Simulation summary

crystal  symmetry  theory  result
LuNaTe₂  R3̄m, #166  r2SCAN+rVV10  shear modulus of elasticity 24 GPa; Young's modulus of elasticity 58 GPa
KC3ON4H  C2/c  r²SCAN  ρ 2.11 g cm⁻³; energy above the lowest-energy combination of other phases 40 meV per atom; E_coh 5.27 eV/atom